Simulation summary

C (carbon) (Fd-3m, #227), beryllium–beryllium complex (Be<sub>C</sub>–Be<sub>C</sub>), charge 0, spin 1, about C3v symmetry, nucleus: C with 3 C at 1.51 to 1.52 Å and 1 Be at 1.77 Å, with the most spin, mean of 3 alike by HSE06 → isotropic ¹³C hyperfine coupling constant 44.2 MHz, dipolar ¹³C hyperfine coupling constant T (A∥ = a<sub>iso</sub> + 2T) 17.6 MHz, local spin population from Voronoi analysis 0.293 electrons, atomic s spin population ρ<sub>s</sub> (PAW sphere) 0.018 electrons, spin-up minus spin-down p occupation in the atom's PAW sphere 0.193 electrons